First-principles data

Q: What does r²SCAN+rVV10 give for an F atom (bonded to C, and to Mo of the surface) of intact adsorbed CH3F on pristine Mo(110) (coverage 0.89 per nm²)?
A: The bond distance R(F–C) is 1.42 Å, the distance from adsorbate F to the bonded surface Mo atom is 2.37 Å and the Δz above the uppermost heavy atom of the adsorbate-free surface is 2.4 Å.

Task: estimate the PBEsol at r²SCAN's lattice result for a complex of Mg replacing Si and a F interstitial in 4H-SiC (4H polytype, charge +1, C1 but nearly Cs symmetry) (remark: the ground state's spin is unsure).
Answer: F-C bond distance at the defect site 1.447 Å and Mg-F bond distance at the defect site 1.783 Å

Task: estimate the r²SCAN+rVV10 result for an F atom (in C5HCuF6O2; bonded to C; one of 6 alike) of the adsorbed product of the step O-H* + Cu(hfac)2 → O-Cu(hfac)* + Hhfac on silanol-terminated SiO2 (α-cristobalite, (101) face) with 4.9 single ≡Si–OH sites per nm² (coverage 0.61 per nm²) (remark: the product may have lower forms).
Answer: bond distance R(F–C) 1.34 Å and Δz above the uppermost heavy atom of the adsorbate-free surface 4.9 Å

Task: estimate the r²SCAN+rVV10 result for an F atom (bonded to C; one of 6 alike) of intact adsorbed octafluorocyclobutane on clean (-111) face of ZrO2 in the monoclinic phase (coverage 0.75 per nm²).
Answer: bond distance R(F–C) 1.34 Å and Δz above the uppermost heavy atom of the adsorbate-free surface 4.3 Å